First-principles data

bare Si(001) slab with the (2×1) reconstruction, band of the symmetric C-H stretch of CH3 bonded to Si (one mode per cell) at the reacting site after the step SiH3CH3(g) → SiH2CH3* + H* (at neighbouring atoms of two dimers in one row (bare Si and bare Ge)), 2.4 nm² per periodic cell / r2SCAN+rVV10 (remark: the product may have lower forms) / harmonic wavenumber: 3007 cm^-1 / anharmonic wavenumber ν̃_anh (Morse approximation): 2878 cm^-1 / harmonic frequency with H replaced by D: 2158 cm^-1
uncovered (0001) face of ruthenium, band of the rock of CH3 bonded to Ru and Si (mixed with the rock of CH3 bonded to Si; the highest in wavenumber of 3 such; one mode per cell) at the reacting site before the step Cl* + SiMe3* → SiMe3Cl (earlier: SiMe3Cl dissociates at its bond to Cl), 1.0 nm² per periodic cell / rev-vdW-DF2 (remark: such values missed their lab check in r2SCAN+rVV10) / harmonic wavenumber: 808 cm^-1